Relaxed structures from a DFT study of the gas-phase protolysis ScBr3 + H2O2 → Sc(OOH)Br2 + HBr

They can include metastable forms and fragments. Learned potentials proposed many of the starting structures.

A free molecule (2 Br, 1 H, 2 O and 1 Sc atoms, singlet), relaxed in ωB97X-D3(BJ):
6
pbc="F F F"
Sc 0.371 0.429 0.414
Br 2.72 0.824 0.944
Br -1.44 0.613 2.043
O -0.213 0.373 -1.433
O -0.245 -1.01 -0.983
H -1.193 -1.229 -0.984

The reactants' complex (3 Br, 2 H, 2 O and 1 Sc atoms, singlet), relaxed in ωB97X-D3(BJ):
8
pbc="F F F"
Sc 0.629 -0.706 0.689
Br -1.696 -0.739 1.506
Br 1.504 -2.755 -0.249
Br 2.137 0.868 1.766
O -1.174 0.597 -1.462
H -1.724 0.317 -0.693
O 0.107 0.732 -0.86
H 0.217 1.685 -0.697
